With LAK on r2SCAN geometries, we obtain for an O atom (bonded to 1 Ga and 2 Zn; 2.89 Å from the defect) at an O vacancy with one H 2.5 Å away (charge -1; as H on metal; the missing O was bonded to 1 Ga and 2 Zn; the metals nearest to the vacant site are Ga at 1.6 Å, Zn at 1.7 Å, Zn at 2.2 Å, Ga at 2.9 Å and Ga at 3.3 Å) in amorphous Ga-Zn oxide (Ga:Zn = 1:1) (remark: such values missed their lab check; a learned potential made the glass; metals trap two of the electrons; the sign means little, as η is near 1) a C_Q (e²qQ/h) of ¹⁷O of 4.82 MHz.